{"compound": "AmBiBa2O6", "space_group": "C2/m, #12", "method": "DFT-r2SCAN", "conduction-band effective mass [m_e]": 3.10}